formula & space group & case & method & remark & result \\
\hline
monoclinic Ta$_{2}$NbMo$_{5}$ & C2/m, monoclinic & - & MACE-MPA-0 (machine-learned potential) & - & volume per atom 17 Å³/atom \\
rhombohedral CaCdO$_{2}$ & R-3m, rhombohedral & - & DFT (r2SCAN) & - & lowest ω$_{opt}$(Γ) (< 0 if imaginary) 133.6 cm⁻¹; direction-averaged optical dielectric constant 4.260; basal-plane (⊥ c) lattice thermal conductivity at room temperature 10.00 W/(m·K); isotropically averaged refractive index n(λ → ∞) 2.064; extraordinary minus ordinary refractive index -0.041 \\
orthorhombic YPb$_{2}$ & Cmcm, orthorhombic & +0.75% (100) biaxial strain & DFT (PBEsol) & - & density of states N(E) averaged over approximately E$_{F}$ ± 0.2 eV 0.484 states/eV per atom; E$_{strained}$ − E$_{unstrained}$ 0.869 meV per atom; half-trace of the in-plane stress tensor (compression negative) 0.684 GPa \\
two-layer pseudowollastonite (monocalcium silicate) & C2/c, monoclinic & +1% (001) biaxial strain & DFT (PBEsol) & without LO-TO splitting & maximum zone-center phonon frequency (no LO-TO splitting) 1141 cm⁻¹ \\
TiPt3 & I4/mmm & on the lattice of TiAl3 & rev-vdW-DF2 & - & density of states N(E) averaged over approximately E$_{F}$ ± 0.2 eV 0.670 states/eV per atom; avg. Fermi velocity v$_{F}$ 3.331 10⁵ m/s \\
GaAl3P3Sb & Cm & at 2 GPa & hybrid DFT (HSE06) & - & unit cell dimension a 14.68 Å; lattice parameter b 3.951 Å; unit-cell parameter c 6.834 Å; crystal density 3.455 g/cm^3; average nearest-neighbour interatomic distance 2.390 Å; shortest Ga–neighbor distance in the first coordination shell 2.409 Å \\
PdRuF6 & R-3 & -1% biaxial strain in the (0001) plane & hybrid DFT (HSE06) & - & net magnetization 0.5 Bohr magnetons per atom \\
hexagonal Nb$_{4}$Au$_{3}$ & P6/mmm, hexagonal & - & hybrid DFT (HSE06) & - & incompressibility 190 GPa \\
tetragonal MgY$_{2}$ScN & P4/mmm, tetragonal & - & DFT (PBEsol) & - & incompressibility 82 GPa \\
Hg2Zn3Se2Te3 & R3m & - & Stillinger-Weber (force field) & - & lowest ω$_{opt}$(Γ) (< 0 if imaginary) 28.93 cm⁻¹ \\
tetragonal CuBiS$_{2}$ & I-42d, tetragonal & - & PET-OMAD-S+D3(BJ) (machine-learned potential) & without LO-TO splitting & maximum zone-center phonon frequency (no LO-TO splitting) 305 cm⁻¹ \\
orthorhombic scandium sesquiselenide (Sc$_{2}$Se$_{3}$) & Immm, orthorhombic & +0.5% [010] uniaxial strain & PET-OMat-S (machine-learned potential) & - & E$_{strained}$ − E$_{unstrained}$ 0.246 meV per atom; uniaxial stress (+ tensile, − compressive) 0.631 GPa \\
CsC2N2Br & R-3m & - & WC & - & volume per atom 34 Å³/atom \\
tetragonal ordered CeMnSi$_{0.5}$Ge$_{0.5}$ & P4mm, tetragonal & - & HSEsol & - & density of states N(E) averaged over approximately E$_{F}$ ± 0.4 eV 0.722 states/eV per atom; mixing energy relative to CeMnSi and CeMnGe in the P4/nmm structure 2.875 meV per atom \\
tetragonal Ti$_{3}$TaIn$_{2}$ & P4/mmm, tetragonal & - & hybrid DFT (HSE06) & - & density of states N(E) averaged over approximately E$_{F}$ ± 0.2 eV 0.338 states/eV per atom \\
tetragonal Mg$_{5}$PdIn & P4/mmm, tetragonal & - & DFT (r2SCAN) & - & density of states N(E) averaged over approximately E$_{F}$ ± 0.2 eV 0.317 states/eV per atom \\
LaZn4Ag2 & I4/mmm & - & DFT (PBEsol) & - & bulk resistivity at room temperature 19 uOhm cm \\
MgZn5O6 & P31m & - & rigid-ion Morse (force field) & - & volume per atom 12 Å³/atom \\
tetragonal ordered In$_{0.25}$Al$_{0.25}$Ga$_{0.5}$Sb & I-4, tetragonal & - & DFT (PBEsol) & - & longitudinal sound velocity v$_{l}$ (polycrystalline) 4.046 km s⁻¹; isotropic aggregate V$_{S}$ 2.285 km s⁻¹; Debye temperature Θ$_{D}$ from the average sound velocity 243.2 K \\
BaSnWO6 & P312 & on the lattice of BaPtWO6 & hybrid DFT (HSE06) & - & computed lowest direct bandgap 4.266 eV \\
monoclinic Au$_{4}$H$_{4}$SeS$_{3}$ & Cm, monoclinic & - & r2SCAN+D3(BJ) & - & computed band gap 1.9 eV \\
monoclinic ordered Zr$_{0.25}$Ti$_{0.75}$Si$_{0.5}$Ge$_{0.5}$ & Pm, monoclinic & - & DFT (r2SCAN) & - & bulk resistivity at room temperature 24 uOhm cm \\
rhombohedral Ba$_{2}$SrIn$_{3}$Sn$_{3}$H$_{3}$ & R3, rhombohedral & - & SCAN & doubtful: it includes the strain energy of another functional's geometry & E$_{f}$ -0.6 eV/atom \\
cubic HfGe & Fm-3m, cubic & - & DFT (r2SCAN) & doubtful: two programs disagree under PBEsol & electron-phonon mass enhancement parameter λ 0.218 \\